α-cristobalite SiO2(101) surface with 4.9 single silanol groups per nm², Bi atom (in C6H18BiClSbSi2; bonded to Cl and Sb, and to O of the surface) of the adsorbed product of the step O-BiCl2* + Sb(SiMe3)3 → O-BiCl(Sb(SiMe3)2)* + SiMe3Cl (earlier: BiCl3 binds at O-H and loses Cl as HCl), adsorption density 0.61 nm⁻² / PBEsol ΔSCF on r²SCAN+rVV10 geometries (remark: its lab check passed, but had no case like this; its calibration, in a metal, may not carry over; the product may have lower forms; less sure, as electrons probably drifted into a level that the hole pulls down) / Bi 4f7/2 core-level binding energy (CLBE, from the surface's pre-adsorption vacuum level, aligned to one measured peak): 164.39 eV
non-crystalline Ga-Zn oxide of metal composition Ga:Zn = 1:1, O atom (bonded to 2 Ga and 1 Zn; 3.71 Å from the defect) at interstitial H (charge -1; as a hydroxyl; nearest metals Zn at 2.2 Å, Zn at 2.3 Å, Ga at 2.4 Å, Ga at 2.5 Å and Zn at 2.6 Å) / r2SCAN (remark: not checked against measurements; a learned potential made the glass; metals trap two of the electrons; includes a lasting rearrangement of the glass; without the cell's charged background, about 0.2 eV higher per unit of positive charge; with the core hole its sign may differ) / initial-state contribution to the O 1s binding energy shift from the average over O atoms in the defect-free film: 0.69 eV / O 1s binding energy shift in the initial-state approximation, relative to the same atom without the defect: 0.31 eV
O vacancy near the interface of Al2O3/SiO2 on Si(001), 0.0 Å from the lower Si(001) interface (interface 4) into the amorphous SiO2, bonded to 2 Si atoms / r2SCAN (remark: one site in one model; shallow levels aren't counted) / thermodynamically stable charge state across the entire band gap of Si: 0.00 e
amorphous InGaZnO4 with 6.9 OH per nm², C atom (in C6H17HfN2O; bonded to 3 H and N; C-N 1.45 Å) of the adsorbed product of the step O-Hf(NEtMe)3* + H2O → O-Hf(NEtMe)2(OH)* + HNEtMe (earlier: Hf(NEtMe)4 binds at O-H and loses NEtMe as HNEtMe), coverage 0.86 per nm² / PBEsol ΔSCF on r²SCAN+rVV10 geometries (remark: its lab check passed, but had no case like this; one small patch, and a learned potential made the glass; the surface is metastable, as it has a lower form; the product may have lower forms) / C 1s core-level binding energy (CLBE, from the surface's pre-adsorption vacuum level, aligned to one measured peak): 289.80 eV